Experiment gives TiGe (orthorhombic, Pmm2) a density of 5.86 g/cm³. With DFT-LDA, we obtain for TiGe in F-43m a calculated density of 4.331 g/cm^3, an avg. NN distance rNN of 2.466 Å, an a of 5.696 Å and a mean distance between the titanium site and the 4 closest atoms of 2.466 Å.